Calculated properties

r²SCAN shifted to the HSE06 gap gives Cr11K3S18 (space group C2/m) a refractive index at 589 nm (at 23° from c) of 3.08, a refractive index at 589 nm (at 13° from a) of 3.15 and a refractive index at 589 nm (along b) of 3.31. r²SCAN gives In4Ra3O9 (space group R-3m) an electron mass (in the ab plane) of 0.23 m_e and an electron mass (along c) of 0.21 m_e. r²SCAN gives ZnCoGe (space group P4/nmm) a mean interband ε2 from 800 to 2500 nm of 20. r²SCAN predicts that Ni4ScSi2 (space group P42/mnm) (remark: metallic, and in good metals electrons carry most of the heat) has a bulk over shear modulus of 2.52, a longitudinal sound speed of 6.56 km/s, a transverse sound speed of 3.34 km/s, a mean sound speed of 3.75 km/s, a Debye temperature of 481 K and a minimum lattice thermal conductivity of 1.4 W/(m K). HSE06 gives BaAuBi (space group P-6m2) a computed band gap with spin-orbit coupling of 0.00 eV. r²SCAN gives Ga2Rh2Ca (space group I4/mmm) a reflectance (450 nm) of 51 %, a reflectance (550 nm) of 54 %, a reflectance (633 nm) of 57 % and a reflectance (650 nm) of 59 %. r²SCAN gives FeNi5Zn2 (space group I4/mmm) a largest spin moment within a sphere of 3.15 μB. r²SCAN+U predicts that PtFeCa2O6 (space group C2/m) has a bulk over shear modulus of 3.16, a longitudinal sound speed of 6.30 km/s, a transverse sound speed of 2.97 km/s, a mean sound speed of 3.34 km/s, a Debye temperature of 441 K and a minimum lattice thermal conductivity of 1.3 W/(m K). r²SCAN gives Ru2Ca2C3 (space group P21/c) a volume of 14.3 Å³/atom. r²SCAN gives Ba2Pt4AgSb3 (space group P-4m2) a states at the Fermi level of 0.41 per eV per atom. r²SCAN predicts that Zn2IrCa (space group Cmcm) has an electrons per atom (filled shells, Ir 5d) of 8.8, a band centre from the Fermi level (filled shells, Ir 5d) of -2.25 eV, an electrons per atom (filled shells, Zn 3d) of 10 and a band centre from the Fermi level (filled shells, Zn 3d) of -7.21 eV. r²SCAN gives Pd21La2Si6 (space group Fm-3m) a plasma frequency of 2.70 eV, a rms Fermi velocity of 3.08 ×10⁵ m/s and a resistivity times mean free path of 25.2 ×10⁻¹⁶ Ω m². r²SCAN predicts that Ir5NiNb2 (space group Amm2) has a mean Bader charge (Nb) of 1.61 e, a mean Bader charge (Ni) of -0.02 e and a mean Bader charge (Ir) of -0.64 e. r²SCAN predicts that Cd2Ce3As6 (space group P-1) has a computed band gap of 0.00 eV. r²SCAN predicts that Ni9Al2Si (space group P4/mmm) has a shear modulus of 106 GPa, a Young's modulus of 273 GPa, a Poisson ratio of 0.29, a density of 7.84 g/cm³, a hydrostatic bulk modulus of 213 GPa and a universal anisotropy index of 0.98. r²SCAN gives Zn3Ni12Nb (space group P4/mmm) a plasma frequency of 3.22 eV, a rms Fermi velocity of 2.82 ×10⁵ m/s, a resistivity times mean free path of 16.5 ×10⁻¹⁶ Ω m², a lowest plasma frequency of 2.33 eV, a highest plasma frequency of 3.58 eV and a resistivity times mean free path along best axis of 13.3 ×10⁻¹⁶ Ω m².